compound; symmetry; case; functional; remark; energy of formation [eV per atom]; measured
orthorhombic Al5P2As2Sb; Imm2; -; PBEsol; -; -0.39; -
1T'-MoTe2; -; atomically thin sheet, 1 ML; PBE+rVV10L; doubtful: it includes the strain energy of another functional's geometry; -0.17; -
alpha-TiCl3; R-3; sheet, 1 layer; LDA; -; -1.85; -
rhombohedral ordered Sc0.5In0.5N; R-3m; -; PBE; -; -0.76; -
monoclinic RuCoNi; P21/m; -; PBE; doubtful: it includes the strain energy of another functional's geometry; 0.15; -
monoclinic MoReS2Se2; Cm; atomically thin sheet, 1 ML; PET-MAD-S 1.6 (machine-learned potential); doubtful: it includes the strain energy of another functional's geometry; -0.55; -
SnPb3Ge2Si2; Fmm2; -; LDA; -; 0.28; -
trigonal CrMoCN; P3m1; -; PBEsol; doubtful: it includes the strain energy of another functional's geometry; -0.35; -
monoclinic GeBiSbTe4; P2/m; -; SevenNet-0 (machine-learned potential); doubtful: it includes the strain energy of another functional's geometry; -0.19; -
Ag2NiSn; P4/nmm; -; r2SCAN; -; 0.02; -
Pd6SiGe2; P-6; -; PET-OMAD-S (machine-learned potential); -; -0.64; -
monoclinic PtSSe; P21/m; atomically thin sheet, 1 ML; MACE-MPA-0 (machine-learned potential); doubtful: it includes the strain energy of another functional's geometry; -0.33; -
monoclinic CuGaSTe; Pm; -; PBE+D3(BJ); -; -0.14; -
monoclinic InScO3; C2/m; -; PBEsol; -; -2.58; -
monoclinic Pd3Ni5; Pm; -; AM05; doubtful: it includes the strain energy of another functional's geometry; 0.10; -
monoclinic Co3Pd2; C2/m; -; PBEsol; -; 0.07; -
orthorhombic PtPdGeSi; Pmn21; -; MACE-MPA-0 (machine-learned potential); -; -0.56; -
rhombohedral ScAlO3; R3c; -; PW91; -; -3.28; -
spinel CdIn2O4; Fd-3m; -; r2SCAN; -; -1.70; -
monoclinic ordered In0.25Ga0.75Se; Cm; atomically thin sheet, 1 ML; rev-vdW-DF2; -; -0.48; -
monoclinic ordered Ge0.75Si0.25O2; C2/m; -; PBEsol; -; -1.99; -
wurtzite MgTe; -; -; r²SCAN+D4; -; -1.06; formation enthalpy = -1.08 eV/atom (wurtzite (B4), 298 K)
monoclinic Pb3CdZnSe5; Cm; -; PET-OMat-S (machine-learned potential); -; -0.50; -
orthorhombic Rb3AuGe4; Pmmn; -; r2SCAN; doubtful: it includes the strain energy of another functional's geometry; -0.32; -
trigonal Cu2HfP2; P-3m1; -; SevenNet-0 (machine-learned potential); -; -0.63; -
γ′-NbCo3; -; -; PBE; doubtful: it includes the strain energy of another functional's geometry; -0.17; NbCo3 (phase not stated): formation enthalpy = -14.1 kcal/mol, or -0.153 eV/atom (298 K)
hexagonal CaZn3Cu2; P6/mmm; -; revPBE; doubtful: it includes the strain energy of another functional's geometry; -0.19; -
orthorhombic Nb4W2TaMo3; Amm2; -; r2SCAN; -; -0.07; -
WGeSi; I4mm; -; PBE; -; -0.10; -
rhombohedral ordered Cd0.5Zn0.5Se; R3m; -; PBE; doubtful: it includes the strain energy of another functional's geometry; -0.64; -
orthorhombic GaAl2AsSb2; Imm2; -; PBE; doubtful: it includes the strain energy of another functional's geometry; -0.23; -
hexagonal ordered Ta0.5Nb0.5C; P-6m2; -; LDA; doubtful: it includes the strain energy of another functional's geometry; -0.45; -